DFT results

Formula  Case  Theory  Remark  ΔE_diss(0 K) [eV]
gas-phase dissociation HfCl3(acac) → HfCl2(acac) + Cl  acac: acetylacetonato  ωB97M-V//ωB97X-D3(BJ)  not checked against measurements  4.41
gas-phase dissociation NiCl2(py) → NiCl(py) + Cl  py: pyridine  r2SCAN-D4//ωB97X-D3(BJ)  not checked against measurements  3.54
reaction Si3H8(g) → SiH(SiH3)2(g) + H(g)  -  CCSD(T)//ωB97X-D3(BJ)  not checked against measurements  3.67
loss of CO from RuI2(CO)2 to give RuI2(CO) in the gas phase  -  ωB97M-V//ωB97X-D3(BJ)  not checked against measurements  1.58
the gas-phase dissociation SiHClBrI → SiHClBr + I  -  CCSD(T)//ωB97X-D3(BJ)  not checked against measurements  3.07
loss of OH from NH2OH to give NH2 in the gas phase  parent molecule: hydroxylamine  B2GP-PLYP-D3(BJ)//ωB97X-D3(BJ)  not checked against measurements  2.53
the gas-phase dissociation GeH(NH2)2 → GeH(NH2) + NH2  -  ωB97M-V//ωB97X-D3(BJ)  not checked against measurements  1.79
the gas-phase dissociation GeMe2(OH)2 → GeMe(OH)2 + CH3  -  r2SCAN-D4//ωB97X-D3(BJ)  not checked against measurements  3.12
the gas-phase dissociation CFClI → CClI + F  -  B2GP-PLYP-D3(BJ)//ωB97X-D3(BJ)  not checked against measurements  4.27
the gas-phase dissociation TiH2 → TiH + H  -  ωB97M-V//ωB97X-D3(BJ)  not checked against measurements  2.75
gas-phase dissociation n-C6H14 → CH3CHCH2CH2CH2CH3 + H  parent molecule: hexane  CCSD(T)//ωB97X-D3(BJ)  not checked against measurements  4.18
gas-phase dissociation InH(NMe2) → In(NMe2) + H  -  CCSD(T)//ωB97X-D3(BJ)  not checked against measurements  1.03
gas-phase dissociation LaCp3 → LaCp2 + Cp  -  r2SCAN-D4//ωB97X-D3(BJ)  not checked against measurements  3.97
reaction ZrF3(OH)(g) → ZrF2(OH)(g) + F(g)  -  PBE0-D3(BJ)//ωB97X-D3(BJ)  not checked against measurements  6.57
reaction C2H5(g) → CH3CH(g) + H(g)  parent molecule: ethyl radical  r2SCAN-D4//ωB97X-D3(BJ)  not checked against measurements; a ground state's spin is unsure  4.45
the gas-phase dissociation RuCl2Br → RuCl2 + Br  -  r2SCAN-D4//ωB97X-D3(BJ)  not checked against measurements  2.34